When Ti4MoNi (space group P4/mmm) is calculated with SevenNet-0 (machine-learned potential), the single-crystal elastic constant C44 is 32.09 GPa, the Poisson's ratio νH in the Hill approximation is 0.395, the polycrystalline longitudinal sound velocity is 5.533 km s⁻¹, the S-wave velocity of the polycrystalline material is 2.307 km s⁻¹ and the Debye temperature from elastic constants is 312.3 K. We ran mBEEF on the (110) facet of intermetallic Ni4CuAl3 (space group P4/mmm) (10.2 Å film) and found that its DOS near EF (about ±0.2 eV) is 0.518 states/eV per atom.